Simulation summary

a free-standing (-111) film of 6 cation layers cut from monoclinic (P21/c) HfO2, bare by r2SCAN+rVV10 (remark: not checked against measurements) => effective co-ordination number of cation layer 1, counting inwards from each face and averaging the two 5.8, effective co-ordination number of cation layer 2, counting inwards from each face and averaging the two 6.8, effective co-ordination number of cation layer 3, counting inwards from each face and averaging the two 6.8
free-standing (100) slab of tetragonal (P42/nmc) Hf<sub>0.5</sub>Zr<sub>0.5</sub>O<sub>2</sub> with 8 cation layers, indices based on a 3.6 × 3.6 × 5.2 Å unit cell, alternating Hf/Zr layers, 2 substitution(s) of 2 F for one O per 37 Å² on each side by r2SCAN+rVV10 (remark: not checked against measurements; it may have no barrier to the lower form; only metastable) => effective co-ordination number of cation layer 1, counting inwards from each face and averaging the two 5.3, effective co-ordination number of cation layer 2, counting inwards from each face and averaging the two 7.0, effective co-ordination number of cation layer 3, counting inwards from each face and averaging the two 6.9, effective co-ordination number of cation layer 4, counting inwards from each face and averaging the two 6.8
free-standing (112) slab of tetragonal (P42/nmc) ZrO<sub>2</sub> with 8 cation layers, Miller indices refer to a 3.6 × 3.6 × 5.2 Å cell, 3 O per 37 Å² cell on each surface replaced by 2 F each by r2SCAN+rVV10 (remark: not checked against measurements; it may have no barrier to the lower form; only metastable) => effective co-ordination number of cation layer 1, counting inwards from each face and averaging the two 5.7, effective co-ordination number of cation layer 2, counting inwards from each face and averaging the two 6.8, effective co-ordination number of cation layer 3, counting inwards from each face and averaging the two 7.2, effective co-ordination number of cation layer 4, counting inwards from each face and averaging the two 6.1
(001)-cut slab of θ-Al<sub>2</sub>O<sub>3</sub> (C2/m) with 5 cationic layers and vacuum on both sides, hkl relative to a 11.8 Å × 2.9 Å × 5.6 Å cell, unpassivated by r2SCAN+rVV10 (remark: not checked against measurements) => effective CN in cation plane 1, counted from the surface of higher vacuum energy 3.9, effective CN in cation plane 2, counted from the surface of higher vacuum energy 4.8, effective CN in cation plane 3, counted from the surface of higher vacuum energy 4.9, effective CN in cation plane 4, counted from the surface of higher vacuum energy 4.4, effective CN in cation plane 5, counted from the surface of higher vacuum energy 3.9